First-principles data

crystal  space group  system  functional  result
TiTaGe2  Pmm2  -  r2SCAN  density of states within about 0.2 eV of the Fermi level 0.422 states/eV per atom; mean Fermi velocity 6.443 10⁵ m/s
HfVS4  -  2D sheet  PW91  density of states within about 0.2 eV of the Fermi level 0.445 states/eV per atom; spin polarisation near the Fermi level 85.80 %; largest spin moment on one atom 0.964 μB
VAlO3  R32  +1% uniaxial strain along [11-20]  revPBE  density of states within about 0.2 eV of the Fermi level 0.502 states/eV per atom; spin polarisation near the Fermi level 100 %; largest spin moment on one atom 1.820 μB
GaAlNAs  P3m1  -  PW91  density of states within about 0.2 eV of the Fermi level 0.145 states/eV per atom